Computed values

SOGGA predicts that the (100) surface of Au2ZnAl2 in Pmmn (10.7 Å film) (remark: doubtful: it includes the strain energy of another functional's geometry) has a surface energy γ of 1.24 J/m².
r2SCAN+D3(BJ)-ATM predicts that ordered Hf0.5Zr0.5Cu3(11-20) surface in R-3, #148 (11.1 Å thick) (remark: doubtful: it includes the strain energy of another functional's geometry) has a surface energy γ of 2.11 J/m².
PBEsol gives the (100) surface of Ni2Ge3O8 in C2/m (14.1 Å film) a surface energy γ of 0.48 J/m².
r2SCAN predicts that the (010) face of Ti-Ru compound Ti3Ru in Cmcm, #63 (4.4 Å thick) has a surface energy γ of 2.12 J/m².
PET-OMat-S (machine-learned potential) predicts that the (110) face of Hf3Se (hafnium selenide) in Cmcm, #63 (10.1 Å thick) has a surface energy γ of 1.50 J/m².
HSE06 predicts that the (100) face of Ni-Ag-Zn compound NiAg2Zn5 in I4/mmm, #139 (6.0 Å thick) (remark: doubtful: it includes the strain energy of another functional's geometry) has a surface energy γ of 1.08 J/m².
PBEsol predicts that ordered Zr0.8Ti0.2Zn(101) surface in P4/mmm, #123 (12.7 Å thick) has a surface energy γ of 2.08 J/m².
r2SCAN gives the (100) surface of CdSn4Se5 in I4/m (18.6 Å film) a surface energy γ of 0.24 J/m².